Calculated properties

[RPBE ΔSCF on r2SCAN+rVV10 geometries] uncovered (0001) face of ruthenium, Ti atom (bonded to 4 F, and to Ru of the surface) of intact adsorbed TiF4, adsorbed at a surface density of 0.99 × 10¹⁴ per cm² (remark: its lab check passed, but had no case like this; its calibration, in a metal, may not carry over; less sure for a transition metal in a compound): Ti 2p3/2 core-level binding energy (CLBE, Fermi-level reference, aligned to one measured peak) = 455.71 eV